DFT results

Formula; Space group; System; Theory; Remark; γ_surf [J/m^2]
K8Pb2O9(1 0 -1) slab; #1; -; r2SCAN; -; 0.36
TaNb3Mn8AlSn3; Pm-3m; (210) surface; r2SCAN; -; 1.65
InCo2Ti2(1 0 0) slab; #127; -; r2SCAN; -; 1.79
Bi2Sc2YTe(10-11) slab; #194; -; r2SCAN; -; 0.73
Ba2Sb2Te5(0 0 1) slab; #19; -; r2SCAN; -; 0.29
CdLi2Ge3(10-11) slab; #156; -; r2SCAN; -; 0.47
Ti4N5(1 0 0) slab; #87; -; r2SCAN; -; 1.47
Fe2AlB2; Cmmm; (041) surface; PBEsol; -; 2.18
MnGeO4(0 2 1) slab; #31; -; r²SCAN+U; may be polar; 1.26
ZnGa2S4; Fd-3m; (211) surface; PBEsol; -; 0.41
beta-TeO3(01-15) slab; -; -; r²SCAN+rVV10; -; 1.80
VO(0 1 0) slab; #63; -; r2SCAN; -; 1.71
MgBa2Se4(1 1 1) slab; #21; -; r²SCAN+rVV10; -; 0.37
TaMnAl; Imma; (101) surface; r2SCAN; -; 2.32
TiHfScMgO6(0001) slab; #146; -; r2SCAN; may be polar; 1.42
Mn2Ba3As2Te2(1 0 5) slab; #139; -; r2SCAN; -; 0.57
Ca2SrBaSi2(0 1 1) slab; #31; -; r2SCAN; -; 0.69
B20 CoSi(2 0 1) slab; #198; treated as non-magnetic; r2SCAN; -; 2.25
AlFe2NbC2(0001) slab; #194; treated as non-magnetic; PBEsol; -; 2.17
IrMn3(20-21) slab; #194; -; r2SCAN; -; 1.90
Zn2Mn(2 1 0) slab; #227; -; r2SCAN; -; 1.43
NaSbN2(1 1 1) slab; #122; -; r2SCAN; may be polar; 0.78
K2FrAs(11-20) slab; #185; -; r2SCAN; perhaps lowered by a distortion; 0.18
GaZnAsPo(11-21) slab; #186; -; r2SCAN; -; 0.44
PtIn3; Immm; (010) surface; r2SCAN; -; 0.77
Sc2Ti2O7; C2/m; (021) surface; r2SCAN; -; 1.12
SbC2N2F5(1 0 0) slab; #63; -; r²SCAN+rVV10; -; 0.16
Ti3Zn2O8(1 0 0) slab; #81; -; r2SCAN; perhaps lowered by a distortion; 0.80
Th2CrN3(0 0 1) slab; #71; -; r2SCAN; -; 1.48
BeNa2O2(1 0 1) slab; #12; -; r2SCAN; -; 0.59
AgScTe2O6(10-12) slab; #164; -; r2SCAN; -; 0.31
ScSbO4(0 1 0) slab; #13; -; r2SCAN; -; 1.32